formula, space group, case, functional, magnesium-25 quadrupole coupling constant eQV_zz/h [MHz], electric field gradient asymmetry parameter, site spin magnetisation (Voronoi-cell integration) [electrons], site-projected net spin of s character (PAW sphere) [electrons]
MgO (magnesium oxide), Fm-3m, "Cr_{Mg}, charge +2, spin 1, about C2h symmetry, nucleus: Mg with 6 O at 2.06 to 2.14 Å, 3.01 Å from the atom with the most spin, mean of 8 alike", HSE06, -1.81, 0.85, 0.002, 0.001